Computed values

According to r2SCAN+rVV10, the (110) surface plane of BaSi2 (#141) (6.6 Å film) has a density of states within about 0.2 eV of the Fermi level of 0.405 states/eV per atom. At the r2SCAN meta-GGA level, the (010) surface plane of ZrRuSi2 (#26) (21.2 Å film) shows a work function of 3.00 eV.